First-principles data

## α-cristobalite SiO2(101) surface with a single-silanol density of 4.9 nm⁻², reaction O-V(NEtMe)3* → O-V(NEtMe)(NMeCHMe)* + HNEtMe (hydrogen transfer between ligands; following O-H* + V(NEtMe)4 → O-V(NEtMe)3* + HNEtMe; the grafted V is bonded to one O of the surface), 1.63 nm² surface cell
ωB97M-V//r2SCAN+rVV10 with a CCSD(T) cluster correction results
remark: not checked against measurements
activation energy: 1.78 eV
reverse reaction barrier relative to the adsorbed product state: 1.10 eV
overall energy barrier including desorption (largest rise from any state to a later one): 1.78 eV

## clean Ge(111)-2×2 with adatoms, reaction Al(CH3)3(g) → Al(CH3)2* + CH3* (dissociative adsorption; Al(CH3)2 goes to the Ge rest atom and CH3 to the Ge adatom) at an adatom and the nearest rest atom (bare Ge and bare Ge), 1.66 nm² cell
HSE06-D3(BJ)//r2SCAN+rVV10 results
remark: r2SCAN+rVV10 missed its lab check on barriers
activation barrier relative to the adsorbed state: 0.31 eV
E_TS relative to separated reactants: -0.79 eV
reverse activation barrier E_a(rev): 0.69 eV